Relaxed structures from a DFT study of a neutral S atom on Si's site in clean Si(001)-2×1, with its top layer of Sb

They can include metastable forms and reference structures, such as a clean host or a free molecule. Learned potentials proposed many of the starting structures, and made any amorphous part.

A slab (H32SSb16Si207), relaxed in r2SCAN+rVV10 with the first 64 atoms held:
256
Lattice="15.3748 0 0 0 15.3748 0 0 0 32.5" pbc="T T F"
H 1.133 1.922 6
H 2.711 1.922 6
H 4.977 1.922 6
H 6.554 1.922 6
H 8.82 1.922 6
H 10.398 1.922 6
H 12.664 1.922 6
H 14.242 1.922 6
H 1.133 5.766 6
H 2.711 5.766 6
H 4.977 5.766 6
H 6.554 5.766 6
H 8.82 5.766 6
H 10.398 5.766 6
H 12.664 5.766 6
H 14.242 5.766 6
H 1.133 9.609 6
H 2.711 9.609 6
H 4.977 9.609 6
H 6.554 9.609 6
H 8.82 9.609 6
H 10.398 9.609 6
H 12.664 9.609 6
H 14.242 9.609 6
H 1.133 13.453 6
H 2.711 13.453 6
H 4.977 13.453 6
H 6.554 13.453 6
H 8.82 13.453 6
H 10.398 13.453 6
H 12.664 13.453 6
H 14.242 13.453 6
Si 0 1.922 6.968
Si 3.844 1.922 6.968
Si 7.687 1.922 6.968
Si 11.531 1.922 6.968
Si 0 5.766 6.968
Si 3.844 5.766 6.968
Si 7.687 5.766 6.968
Si 11.531 5.766 6.968
Si 0 9.609 6.968
Si 3.844 9.609 6.968
Si 7.687 9.609 6.968
Si 11.531 9.609 6.968
Si 0 13.453 6.968
Si 3.844 13.453 6.968
Si 7.687 13.453 6.968
Si 11.531 13.453 6.968
Si 0 0 8.327
Si 3.844 0 8.327
Si 7.687 0 8.327
Si 11.531 0 8.327
Si 0 3.844 8.327
Si 3.844 3.844 8.327
Si 7.687 3.844 8.327
Si 11.531 3.844 8.327
Si 0 7.687 8.327
Si 3.844 7.687 8.327
Si 7.687 7.687 8.327
Si 11.531 7.687 8.327
Si 0 11.531 8.327
Si 3.844 11.531 8.327
Si 7.687 11.531 8.327
Si 11.531 11.531 8.327
Si 1.922 -0.001 9.683
Si 5.766 0 9.687
Si 9.609 0 9.681
Si 13.452 -0.001 9.687
Si 1.922 3.843 9.682
Si 5.766 3.843 9.687
Si 9.609 3.843 9.681
Si 13.452 3.843 9.687
Si 1.922 7.688 9.682
Si 5.766 7.688 9.687
Si 9.609 7.688 9.681
Si 13.452 7.688 9.687
Si 1.922 11.532 9.683
Si 5.766 11.531 9.687
Si 9.609 11.531 9.681
Si 13.452 11.532 9.687
Si 1.922 1.921 11.039
Si 5.768 1.921 11.047
Si 9.61 1.921 11.036
Si 13.452 1.92 11.048
Si 1.921 5.766 11.038
Si 5.767 5.766 11.047
Si 9.61 5.766 11.036
Si 13.451 5.766 11.047
Si 1.922 9.611 11.039
Si 5.769 9.61 11.047
Si 9.61 9.61 11.036
Si 13.452 9.611 11.048
Si 1.921 13.453 11.042
Si 5.769 13.453 11.048
Si 9.609 13.453 11.036
Si 13.446 13.453 11.048
Si 0.004 1.919 12.402
Si 3.841 1.92 12.399
Si 7.696 1.921 12.401
Si 11.524 1.92 12.402
Si 0.003 5.766 12.4
Si 3.839 5.766 12.399
Si 7.695 5.765 12.4
Si 11.523 5.766 12.402
Si 0.005 9.613 12.402
Si 3.841 9.611 12.399
Si 7.696 9.611 12.401
Si 11.524 9.611 12.402
Si 3.843 13.453 12.402
Si 7.697 13.453 12.403
Si 11.518 13.453 12.406
Si 15.373 13.453 12.4
Si 3.843 0 13.761
Si 7.703 0 13.763
Si 11.515 0.001 13.765
Si 0.002 3.842 13.757
Si 3.837 3.842 13.756
Si 7.702 3.843 13.759
Si 11.52 3.842 13.76
Si 0.002 7.689 13.757
Si 3.837 7.689 13.756
Si 7.702 7.688 13.759
Si 11.52 7.689 13.76
Si 0.002 11.535 13.762
Si 3.844 11.531 13.761
Si 7.703 11.531 13.763
Si 11.515 11.53 13.765
Si 0.002 15.371 13.762
Si 5.777 -0.001 15.105
Si 13.443 0.001 15.104
Si 1.919 3.839 15.126
Si 5.77 3.841 15.095
Si 9.611 3.843 15.143
Si 13.447 3.843 15.102
Si 1.919 7.693 15.125
Si 5.77 7.69 15.095
Si 9.61 7.688 15.143
Si 13.447 7.688 15.102
Si 1.925 11.542 15.127
Si 5.777 11.532 15.105
Si 13.444 11.53 15.104
Si 1.925 15.364 15.127
Si 9.607 0.005 15.154
Si 9.607 11.527 15.154
Si 5.772 5.766 16.44
Si 1.909 1.91 16.483
Si 5.778 1.925 16.453
Si 9.606 1.931 16.526
Si 13.432 1.924 16.456
Si 1.909 5.766 16.482
Si 9.62 5.766 16.508
Si 13.441 5.766 16.452
Si 1.91 9.621 16.483
Si 5.778 9.607 16.453
Si 9.606 9.6 16.526
Si 13.433 9.608 16.456
Si 1.947 13.453 16.51
Si 5.786 13.453 16.461
Si 9.618 13.453 16.517
Si 13.454 13.453 16.453
Si 3.864 1.894 17.801
Si 15.337 1.91 17.817
Si 3.864 5.766 17.799
Si 7.664 5.765 17.829
Si 15.341 5.766 17.823
Si 3.864 9.637 17.802
Si 15.338 9.622 17.818
Si 15.362 13.453 17.819
Si 7.655 1.936 17.868
Si 11.55 1.938 17.868
Si 11.558 5.766 17.857
Si 7.655 9.595 17.868
Si 11.55 9.593 17.868
Si 3.903 13.453 17.856
Si 7.674 13.453 17.857
Si 11.567 13.453 17.85
Si 3.832 3.825 19.126
Si 3.833 7.706 19.127
Si 3.918 0.009 19.21
Si 7.674 0.006 19.216
Si 11.584 0.004 19.209
Si 15.306 3.831 19.164
Si 7.674 3.879 19.228
Si 11.543 3.862 19.24
Si 7.674 7.652 19.228
Si 11.544 7.67 19.24
Si 15.307 7.7 19.164
Si 3.918 11.522 19.21
Si 7.674 11.524 19.216
Si 11.584 11.528 19.209
Si 15.351 11.54 19.18
Si 15.351 15.366 19.18
Si 1.893 3.817 20.423
Si 1.894 7.714 20.423
Si 9.632 0.017 20.5
Si 5.697 3.811 20.539
Si 5.699 7.72 20.54
Si 1.94 11.536 20.456
Si 9.632 11.515 20.5
Si 1.94 15.37 20.456
Si 13.458 3.844 20.638
Si 9.601 3.902 20.573
Si 9.602 7.631 20.572
Si 13.459 7.687 20.639
Si 13.482 11.541 20.627
Si 13.483 15.366 20.628
Si 5.805 0.039 20.663
Si 5.805 11.491 20.664
Si 1.852 5.766 21.691
S 5.513 5.764 21.731
Si 1.945 1.915 21.777
Si 9.641 1.94 21.836
Si 1.945 9.615 21.778
Si 9.641 9.592 21.837
Si 1.942 13.453 21.791
Si 9.627 13.453 21.803
Si 13.492 1.907 22.013
Si 9.545 5.767 22.016
Si 13.469 5.765 22.027
Si 13.493 9.625 22.012
Si 5.795 13.453 22.041
Si 13.47 13.453 22.033
Si 5.84 1.985 22.093
Si 5.84 9.545 22.095
Si 3.664 5.766 23.086
Si 0.146 1.924 23.245
Si 3.765 1.915 23.228
Si 0.125 5.766 23.228
Si 0.145 9.607 23.246
Si 3.765 9.615 23.229
Si 11.491 1.924 23.259
Si 11.494 5.766 23.305
Si 11.492 9.608 23.258
Si 0.132 13.453 23.251
Si 3.754 13.453 23.252
Si 7.822 13.454 23.265
Si 11.437 13.453 23.263
Si 7.882 2.015 23.355
Si 7.883 9.517 23.357
Si 7.846 5.77 23.639
Sb 3.512 3.889 24.843
Sb 3.511 7.641 24.844
Sb 0.475 0.005 24.931
Sb 3.425 0.009 24.931
Sb 8.154 0.003 24.948
Sb 11.103 0.004 24.941
Sb 0.529 3.855 24.91
Sb 0.526 7.676 24.91
Sb 0.477 11.527 24.931
Sb 3.426 11.522 24.931
Sb 8.154 11.53 24.948
Sb 11.103 11.528 24.941
Sb 11.419 3.814 24.977
Sb 11.423 7.718 24.977
Sb 8.458 3.822 25.152
Sb 8.464 7.712 25.156

A slab (H32SSb16Si207), relaxed in r2SCAN+rVV10 with the first 64 atoms held:
256
Lattice="15.3748 0 0 0 15.3748 0 0 0 32.5" pbc="T T F"
H 1.133 1.922 6
H 2.711 1.922 6
H 4.977 1.922 6
H 6.554 1.922 6
H 8.82 1.922 6
H 10.398 1.922 6
H 12.664 1.922 6
H 14.242 1.922 6
H 1.133 5.766 6
H 2.711 5.766 6
H 4.977 5.766 6
H 6.554 5.766 6
H 8.82 5.766 6
H 10.398 5.766 6
H 12.664 5.766 6
H 14.242 5.766 6
H 1.133 9.609 6
H 2.711 9.609 6
H 4.977 9.609 6
H 6.554 9.609 6
H 8.82 9.609 6
H 10.398 9.609 6
H 12.664 9.609 6
H 14.242 9.609 6
H 1.133 13.453 6
H 2.711 13.453 6
H 4.977 13.453 6
H 6.554 13.453 6
H 8.82 13.453 6
H 10.398 13.453 6
H 12.664 13.453 6
H 14.242 13.453 6
Si 0 1.922 6.968
Si 3.844 1.922 6.968
Si 7.687 1.922 6.968
Si 11.531 1.922 6.968
Si 0 5.766 6.968
Si 3.844 5.766 6.968
Si 7.687 5.766 6.968
Si 11.531 5.766 6.968
Si 0 9.609 6.968
Si 3.844 9.609 6.968
Si 7.687 9.609 6.968
Si 11.531 9.609 6.968
Si 0 13.453 6.968
Si 3.844 13.453 6.968
Si 7.687 13.453 6.968
Si 11.531 13.453 6.968
Si 0 0 8.327
Si 3.844 0 8.327
Si 7.687 0 8.327
Si 11.531 0 8.327
Si 0 3.844 8.327
Si 3.844 3.844 8.327
Si 7.687 3.844 8.327
Si 11.531 3.844 8.327
Si 0 7.687 8.327
Si 3.844 7.687 8.327
Si 7.687 7.687 8.327
Si 11.531 7.687 8.327
Si 0 11.531 8.327
Si 3.844 11.531 8.327
Si 7.687 11.531 8.327
Si 11.531 11.531 8.327
Si 1.922 0.001 9.679
Si 5.766 0 9.687
Si 9.609 0 9.682
Si 13.453 0 9.687
Si 1.922 3.844 9.681
Si 5.765 3.844 9.687
Si 9.609 3.844 9.682
Si 13.453 3.843 9.687
Si 1.922 7.687 9.681
Si 5.765 7.688 9.687
Si 9.609 7.687 9.682
Si 13.453 7.687 9.687
Si 1.922 11.53 9.679
Si 5.766 11.531 9.687
Si 9.609 11.531 9.682
Si 13.453 11.531 9.687
Si 1.922 1.922 11.037
Si 5.766 1.922 11.048
Si 9.609 1.922 11.038
Si 13.453 1.922 11.048
Si 1.922 5.766 11.036
Si 5.765 5.766 11.048
Si 9.609 5.766 11.038
Si 13.453 5.765 11.048
Si 1.922 9.609 11.037
Si 5.765 9.609 11.048
Si 9.609 9.609 11.038
Si 13.453 9.609 11.048
Si 1.922 13.453 11.03
Si 5.766 13.453 11.048
Si 9.609 13.453 11.037
Si 13.453 13.453 11.048
Si 0.007 1.922 12.401
Si 3.838 1.922 12.402
Si 7.694 1.923 12.403
Si 11.525 1.922 12.403
Si 0.007 5.765 12.401
Si 3.837 5.766 12.402
Si 7.693 5.766 12.402
Si 11.526 5.765 12.402
Si 0.006 9.609 12.402
Si 3.837 9.609 12.401
Si 7.694 9.609 12.403
Si 11.524 9.608 12.403
Si 0.009 13.452 12.396
Si 3.834 13.454 12.396
Si 7.694 13.453 12.402
Si 11.524 13.453 12.402
Si 7.698 0 13.761
Si 11.521 0 13.761
Si 0.01 3.843 13.761
Si 3.834 3.844 13.761
Si 7.697 3.845 13.762
Si 11.522 3.845 13.762
Si 0.009 7.687 13.761
Si 3.834 7.688 13.761
Si 7.697 7.686 13.762
Si 11.521 7.686 13.762
Si 0.011 11.533 13.758
Si 3.833 11.535 13.756
Si 7.698 11.531 13.761
Si 11.521 11.531 13.761
Si 0.011 15.371 13.756
Si 3.833 15.373 13.758
Si 1.921 0 15.137
Si 5.764 -0.001 15.096
Si 9.609 0.002 15.143
Si 1.923 3.844 15.14
Si 5.765 3.844 15.099
Si 9.61 3.845 15.141
Si 13.453 3.842 15.099
Si 1.921 7.687 15.14
Si 5.765 7.689 15.099
Si 9.609 7.686 15.141
Si 13.453 7.687 15.099
Si 1.922 11.531 15.137
Si 5.762 11.535 15.093
Si 9.609 11.528 15.143
Si 13.455 11.532 15.095
Si 13.456 15.371 15.093
Si 5.764 1.921 16.446
Si 13.457 1.916 16.443
Si 5.767 5.767 16.45
Si 13.452 5.764 16.45
Si 5.761 9.615 16.443
Si 13.455 9.611 16.445
Si 5.765 13.454 16.448
Si 13.453 13.452 16.448
Si 1.922 1.921 16.506
Si 9.609 1.925 16.511
Si 1.922 5.765 16.506
Si 9.609 5.765 16.511
Si 1.921 9.609 16.506
Si 9.609 9.605 16.511
Si 1.922 13.453 16.504
Si 9.609 13.453 16.51
Si 3.874 1.921 17.834
Si 7.661 1.925 17.839
Si 11.561 1.922 17.834
Si 15.345 1.919 17.833
Si 3.876 5.766 17.836
Si 7.653 5.766 17.84
Si 11.565 5.765 17.84
Si 15.342 5.765 17.835
Si 3.873 9.612 17.834
Si 7.656 9.609 17.834
Si 11.559 9.606 17.838
Si 15.344 9.609 17.833
Si 3.875 13.453 17.834
Si 7.654 13.453 17.839
Si 11.564 13.452 17.839
Si 15.344 13.452 17.834
Si 3.886 0 19.194
Si 7.644 0.003 19.197
Si 11.577 0.002 19.196
Si 3.883 3.844 19.192
Si 7.636 3.845 19.195
Si 11.589 3.842 19.189
Si 15.335 3.841 19.191
Si 3.883 7.689 19.191
Si 7.629 7.689 19.188
Si 11.583 7.687 19.193
Si 15.335 7.687 19.192
Si 3.885 11.532 19.194
Si 7.641 11.528 19.196
Si 11.574 11.527 19.197
Si 15.332 11.53 19.193
Si 15.333 15.373 19.194
Si 9.616 3.665 20.38
Si 9.603 7.871 20.373
Si 1.923 3.842 20.464
Si 1.92 7.689 20.464
Si 1.922 11.532 20.464
Si 9.607 11.54 20.459
Si 1.922 15.373 20.464
Si 9.611 15.367 20.459
Si 5.761 3.838 20.634
Si 13.456 3.835 20.632
Si 5.762 7.694 20.633
Si 13.456 7.692 20.634
Si 5.763 11.536 20.638
Si 13.454 11.534 20.637
Si 5.764 15.371 20.637
Si 13.455 15.368 20.638
S 9.607 5.762 21.736
Si 1.922 1.92 21.789
Si 9.612 1.878 21.806
Si 1.921 5.765 21.787
Si 1.921 9.61 21.789
Si 9.606 9.653 21.804
Si 1.922 13.452 21.791
Si 9.609 13.453 21.787
Si 5.76 1.918 22.031
Si 13.458 1.917 22.032
Si 5.773 5.767 22.008
Si 13.443 5.762 22.007
Si 5.76 9.613 22.032
Si 13.458 9.612 22.03
Si 5.763 13.454 22.037
Si 13.455 13.451 22.037
Si 7.798 1.899 23.249
Si 7.815 5.772 23.226
Si 11.399 5.752 23.221
Si 11.42 9.63 23.247
Si 0.116 1.92 23.254
Si 3.728 1.919 23.255
Si 11.422 1.895 23.253
Si 0.1 5.765 23.253
Si 3.741 5.765 23.253
Si 0.115 9.611 23.255
Si 3.727 9.61 23.254
Si 7.796 9.633 23.252
Si 11.417 13.449 23.253
Si 0.115 13.452 23.256
Si 3.729 13.452 23.256
Si 7.801 13.455 23.253
Sb 0.447 -0.001 24.94
Sb 3.396 -0.001 24.941
Sb 0.446 3.843 24.936
Sb 3.397 3.843 24.937
Sb 8.144 3.849 24.891
Sb 11.072 3.84 24.899
Sb 0.445 7.687 24.937
Sb 3.396 7.687 24.936
Sb 8.145 7.688 24.897
Sb 11.072 7.677 24.885
Sb 0.447 11.531 24.941
Sb 3.396 11.531 24.94
Sb 8.133 11.541 24.95
Sb 11.084 11.534 24.948
Sb 8.134 15.369 24.949
Sb 11.085 15.362 24.95

A slab (H32SSb16Si207), relaxed in r2SCAN+rVV10 with the first 64 atoms held:
256
Lattice="15.3748 0 0 0 15.3748 0 0 0 32.5" pbc="T T F"
H 1.133 1.922 6
H 2.711 1.922 6
H 4.977 1.922 6
H 6.554 1.922 6
H 8.82 1.922 6
H 10.398 1.922 6
H 12.664 1.922 6
H 14.242 1.922 6
H 1.133 5.766 6
H 2.711 5.766 6
H 4.977 5.766 6
H 6.554 5.766 6
H 8.82 5.766 6
H 10.398 5.766 6
H 12.664 5.766 6
H 14.242 5.766 6
H 1.133 9.609 6
H 2.711 9.609 6
H 4.977 9.609 6
H 6.554 9.609 6
H 8.82 9.609 6
H 10.398 9.609 6
H 12.664 9.609 6
H 14.242 9.609 6
H 1.133 13.453 6
H 2.711 13.453 6
H 4.977 13.453 6
H 6.554 13.453 6
H 8.82 13.453 6
H 10.398 13.453 6
H 12.664 13.453 6
H 14.242 13.453 6
Si 0 1.922 6.968
Si 3.844 1.922 6.968
Si 7.687 1.922 6.968
Si 11.531 1.922 6.968
Si 0 5.766 6.968
Si 3.844 5.766 6.968
Si 7.687 5.766 6.968
Si 11.531 5.766 6.968
Si 0 9.609 6.968
Si 3.844 9.609 6.968
Si 7.687 9.609 6.968
Si 11.531 9.609 6.968
Si 0 13.453 6.968
Si 3.844 13.453 6.968
Si 7.687 13.453 6.968
Si 11.531 13.453 6.968
Si 0 0 8.327
Si 3.844 0 8.327
Si 7.687 0 8.327
Si 11.531 0 8.327
Si 0 3.844 8.327
Si 3.844 3.844 8.327
Si 7.687 3.844 8.327
Si 11.531 3.844 8.327
Si 0 7.687 8.327
Si 3.844 7.687 8.327
Si 7.687 7.687 8.327
Si 11.531 7.687 8.327
Si 0 11.531 8.327
Si 3.844 11.531 8.327
Si 7.687 11.531 8.327
Si 11.531 11.531 8.327
Si 5.766 0 9.686
Si 9.609 0 9.681
Si 13.453 0 9.687
Si 1.922 3.843 9.682
Si 5.766 3.843 9.687
Si 9.609 3.843 9.681
Si 13.453 3.843 9.687
Si 1.922 7.688 9.682
Si 5.766 7.688 9.687
Si 9.609 7.688 9.681
Si 13.453 7.688 9.687
Si 1.923 11.533 9.683
Si 5.766 11.531 9.686
Si 9.609 11.532 9.681
Si 13.453 11.532 9.687
Si 1.923 15.373 9.683
Si 1.923 1.92 11.038
Si 5.765 1.921 11.047
Si 9.608 1.921 11.037
Si 13.453 1.921 11.048
Si 1.923 5.766 11.038
Si 5.765 5.766 11.046
Si 9.608 5.766 11.036
Si 13.453 5.766 11.047
Si 1.923 9.611 11.038
Si 5.766 9.61 11.047
Si 9.608 9.61 11.036
Si 13.453 9.61 11.048
Si 1.925 13.453 11.043
Si 5.766 13.453 11.047
Si 9.607 13.453 11.037
Si 13.452 13.453 11.048
Si 0.006 1.918 12.402
Si 3.839 1.92 12.402
Si 7.692 1.92 12.401
Si 11.523 1.92 12.4
Si 0.007 5.766 12.4
Si 3.839 5.765 12.402
Si 7.693 5.766 12.4
Si 11.524 5.766 12.398
Si 0.007 9.613 12.402
Si 3.84 9.611 12.401
Si 7.693 9.611 12.401
Si 11.523 9.612 12.4
Si 0.005 13.453 12.403
Si 3.844 13.453 12.408
Si 7.691 13.453 12.403
Si 11.522 13.453 12.399
Si 3.842 0.002 13.766
Si 7.694 0 13.762
Si 0.013 3.842 13.757
Si 3.836 3.842 13.759
Si 7.694 3.843 13.758
Si 11.52 3.843 13.756
Si 0.013 7.689 13.757
Si 3.836 7.689 13.759
Si 7.694 7.688 13.758
Si 11.52 7.688 13.755
Si 0.008 11.533 13.765
Si 3.842 11.529 13.766
Si 7.694 11.531 13.763
Si 11.518 11.533 13.76
Si 0.008 15.372 13.764
Si 11.518 15.373 13.76
Si 5.772 0.005 15.115
Si 1.924 3.842 15.137
Si 5.766 3.842 15.101
Si 9.607 3.841 15.134
Si 13.453 3.84 15.09
Si 1.925 7.689 15.137
Si 5.766 7.689 15.101
Si 9.607 7.69 15.134
Si 13.453 7.692 15.09
Si 1.926 11.534 15.138
Si 5.772 11.526 15.115
Si 9.605 11.534 15.14
Si 13.446 11.536 15.1
Si 1.926 15.371 15.138
Si 9.605 15.372 15.14
Si 13.446 15.37 15.1
Si 13.449 1.92 16.445
Si 5.756 5.766 16.448
Si 13.463 5.766 16.431
Si 13.449 9.611 16.444
Si 1.927 1.918 16.501
Si 5.771 1.932 16.469
Si 9.604 1.921 16.503
Si 1.928 5.766 16.501
Si 9.605 5.766 16.496
Si 1.928 9.613 16.501
Si 5.771 9.6 16.469
Si 9.604 9.61 16.503
Si 1.928 13.452 16.509
Si 5.767 13.453 16.462
Si 9.602 13.453 16.513
Si 13.444 13.453 16.46
Si 3.871 1.926 17.846
Si 11.551 1.913 17.831
Si 15.345 1.911 17.821
Si 3.872 5.765 17.845
Si 7.653 5.766 17.827
Si 11.567 5.766 17.808
Si 15.349 5.765 17.824
Si 3.871 9.605 17.846
Si 11.552 9.618 17.831
Si 15.346 9.62 17.82
Si 3.877 13.453 17.85
Si 15.348 13.452 17.831
Si 7.671 1.93 17.86
Si 7.671 9.601 17.86
Si 7.657 13.453 17.853
Si 11.546 13.453 17.851
Si 3.888 0.005 19.206
Si 7.64 0.004 19.213
Si 11.562 0.006 19.208
Si 3.888 3.847 19.207
Si 15.343 3.832 19.165
Si 7.633 3.871 19.217
Si 11.598 3.851 19.17
Si 3.888 7.684 19.207
Si 7.633 7.66 19.217
Si 11.598 7.68 19.171
Si 15.343 7.698 19.166
Si 3.888 11.527 19.206
Si 7.64 11.527 19.213
Si 11.562 11.525 19.207
Si 15.336 11.534 19.189
Si 15.335 15.371 19.189
Si 9.638 3.867 20.439
Si 9.637 7.665 20.44
Si 1.92 0.003 20.47
Si 9.598 0.035 20.488
Si 1.909 3.843 20.462
Si 1.909 7.688 20.462
Si 1.92 11.527 20.471
Si 9.599 11.497 20.487
Si 13.471 3.827 20.608
Si 13.471 7.705 20.608
Si 13.456 11.536 20.629
Si 13.455 15.37 20.629
Si 5.763 0.011 20.66
Si 5.759 3.857 20.665
Si 5.759 7.674 20.665
Si 5.763 11.521 20.66
S 9.61 5.766 21.702
Si 1.915 1.925 21.796
Si 9.587 1.975 21.846
Si 1.817 5.765 21.776
Si 1.916 9.604 21.797
Si 9.588 9.557 21.845
Si 1.921 13.453 21.792
Si 9.608 13.453 21.799
Si 13.458 1.914 22.015
Si 13.425 5.765 21.955
Si 13.459 9.617 22.016
Si 5.762 13.453 22.041
Si 13.452 13.453 22.03
Si 5.759 1.935 22.057
Si 5.735 5.765 22.058
Si 5.759 9.597 22.057
Si 11.384 5.766 23.138
Si 11.436 1.932 23.246
Si 3.654 5.764 23.177
Si 11.437 9.6 23.246
Si 0.103 1.927 23.252
Si 3.717 1.941 23.267
Si 7.771 2 23.315
Si 0.028 5.765 23.257
Si 7.772 9.533 23.314
Si 0.104 9.603 23.252
Si 3.719 9.589 23.268
Si 0.111 13.452 23.251
Si 3.725 13.453 23.261
Si 7.799 13.453 23.254
Si 11.42 13.453 23.257
Si 6.742 5.768 24.197
Sb 11.114 3.905 24.847
Sb 11.115 7.627 24.847
Sb 0.435 0.002 24.933
Sb 3.383 0.007 24.939
Sb 8.138 0.015 24.928
Sb 11.082 0.014 24.933
Sb 0.412 3.847 24.934
Sb 3.386 3.892 24.923
Sb 3.391 7.637 24.923
Sb 0.412 7.683 24.934
Sb 0.437 11.529 24.933
Sb 3.384 11.523 24.939
Sb 8.136 11.519 24.928
Sb 11.082 11.519 24.933
Sb 8.125 3.827 25.117
Sb 8.129 7.706 25.114
